Calculated properties

Crystal, System, Functional, Remark, Result
gaseous CoHF, name: fluorohydridocobalt, G0W0@ωB97X-D3(BJ)//ωB97X-D3(BJ), not checked against measurements, "binding energy of the occupied level numbered 7 from the HOMO, degenerate sets counted once 15.0 eV; binding energy of the occupied level numbered 8 from the HOMO, degenerate sets counted once 15.7 eV; binding energy of the occupied level numbered 9 from the HOMO, degenerate sets counted once 16.5 eV; binding energy of the occupied level numbered 10 from the HOMO, degenerate sets counted once 34.9 eV"
"cleavage of oxygen from surface-bound CH3CO, with CH3C and O both staying adsorbed, on NiAl(100) terminated by aluminum", -, harmonic transition-state theory on r2SCAN+rVV10//rev-vdW-DF2, the same calculation in rev-vdW-DF2 missed its lab check on barriers, "lg(k_fwd/s⁻¹) at 200 °C 9.6; lg(k_fwd/s⁻¹) at 300 °C 10.2; lg(k_fwd/s⁻¹) at 400 °C 10.7; common logarithm of the rate constant of the back reaction in s⁻¹ per site, at 300 °C and unit coverages 2.4"